First-principles data

Tl₃GaS₃ [P-1] by G0W0 with the Wannier-Mott model (from r2SCAN) (remark: estimated for the indirect exciton, with the direct one at 2.26 eV, and with the binding by the Wannier-Mott model) => computed G0W0+BSE optical gap 2.01 eV
InAsO₄ [P2/c] by G0W0 with the Wannier-Mott model (from r2SCAN) (remark: with the Wannier-Mott model standing in for that equation, estimated for the indirect exciton, with the direct one at 3.62 eV) => computed G0W0+BSE optical gap 3.51 eV